DFT results

Compound, Case, Method, Remark, Thermochemical threshold energy at 0 K [eV]
CF₂I⁺ + CF₃⁻ channel in the electron-impact ion-pair dissociation of gas-phase C₂F₅I, parent molecule: pentafluoroiodoethane, CCSD(T)//ωB97X-D3(BJ), not checked against measurements, 10.21
gas-phase dissociative electron attachment e⁻ + ZnCl(NMe2) → ZnCl + NMe2⁻, -, PBE0-D3(BJ)//ωB97X-D3(BJ), not checked against measurements, 2.27
the gas-phase ion-pair formation e⁻ + HfCl4(PMe3) → HfCl3(PMe3)⁺ + Cl⁻ + e⁻, -, ωB97M-V//ωB97X-D3(BJ), not checked against measurements, 7.04
gas-phase dissociative electron attachment e⁻ + NiCpH → NiCp + H⁻, -, PBE0-D3(BJ)//ωB97X-D3(BJ), not checked against measurements, 2.22
the gas-phase ion-pair formation e⁻ + PH2(iPr) → PH(iPr)⁺ (rearranged) + H⁻ + e⁻, -, ωB97M-V//ωB97X-D3(BJ), not checked against measurements, 10.35
gas-phase dissociative ionization e⁻ + Mg(OEt) → Mg + OEt⁺ (rearranged) + 2 e⁻, -, B2GP-PLYP-D3(BJ)//ωB97X-D3(BJ), not checked against measurements, 8.83
gas-phase ion-pair formation e⁻ + TiF4(SMe2) → TiF4⁻ + Me2S⁺ + e⁻, -, B2GP-PLYP-D3(BJ)//ωB97X-D3(BJ), not checked against measurements, 7.48
gas-phase dissociative electron attachment e⁻ + TiCl3(NEtMe) → TiCl2(NEtMe) + Cl⁻, -, ωB97M-V//ωB97X-D3(BJ), not checked against measurements, 0.39